Calculations on HfZr3Sb2 (P1) with optB88-vdW (remark: doubtful: it includes the strain energy of another functional's geometry) yield a ΔH_mix relative to Zr2Sb (I4/mmm) and Hf2Sb (I4/mmm) of 0.455 meV atom⁻¹.